Calculated properties

[r²SCAN] In4Ga3P6As in R3m, No. 160, Ge_Ga (site 1 of 3), 1-in-9 replacement: lattice parameter along the a axis = 4.077 Å, lattice parameter c = 69.73 Å, average nearest-neighbor distance at the 4-coordinate dopant site = 2.482 Å, relative change in mean atomic volume = 0.718 %
[HSE06] HfCoAl2 in Cmcm, (001) surface, 9.9 Å film: work function φ = 3.9 eV
[SevenNet-l3i5 (machine-learned potential)] Ni2InBi in P-6m2, No. 187, Ge_Bi (site 1 of 2), 1-in-9 replacement: substitution energy E_sub = -0.7 eV
[r²SCAN] Ni5Al, (010)-oriented film, ~11 Å thick ({110} of the parent cubic lattice), outermost Ni replaced by Cu: net magnetization = 0.2 Bohr magnetons per atom
[GGA-PBEsol] MgYRh in P31m, No. 157, Hf_Y, 1-in-9 replacement: mean density of states in a window of roughly ±0.4 eV centred on EF = 0.575 states/eV per atom
[PBEsol+D3(BJ)] K2NaLiTe2 in P-4m2, neutral Li-on-Na antisite, 48-atom cell, from the pure elements (remark: doubtful: it includes the strain energy of another functional's geometry): formation energy = -0.2 eV
[GGA-PBEsol] molybdenum mononitride in P31c, No. 159, Zr_Mo (site 1 of 2), 1-in-16 replacement: lattice parameter along the a axis = 5.705 Å, lattice parameter c = 5.643 Å, average nearest-neighbor distance at the 6-coordinate dopant site = 2.222 Å, relative change in mean atomic volume = 1.128 %
[r²SCAN] YNi2In in P63/mmc, neutral Ni-on-In antisite, 32-atom cell: mean density of states in a window of roughly ±0.4 eV centred on EF = 0.660 states/eV per atom